Q: What does r2SCAN give for (100) cleavage through a layer of substitutional Ge on Cu sites in cubic Cu (copper) in Fm3̄m (3.92 Ge atoms/nm² (1 per 4 primitive surface cells), charge-neutral supercell, cleaved between atomic layers 1.79 Å apart)?
A: The cohesive stress at a rigid separation of 2.2 Å is 4.07 GPa.